{"compound": "Sc3Rh2Sn", "space_group": "P4/mmm", "method": "PBEsol", "atomic volume [Å³ per atom]": 18}
{"compound": "Mo1 Pd1 Ti1 Zr1", "space_group": "F-43m", "method": "SevenNet-0 (machine-learned potential)", "bulk modulus B0 [GPa]": 160}
{"compound": "ordered Ga0.6Al0.4Sb (100) surface", "space_group": "C2", "system": "film thickness 4.8 Å", "method": "PBEsol", "ionization potential (IP) [eV]": 4.5}
{"compound": "cinnabar HgTe", "system": "phosphorus at the mercury position, site fraction 1/12", "method": "PBEsol", "theoretical energy separation between the highest filled and lowest empty states [eV]": 0.000}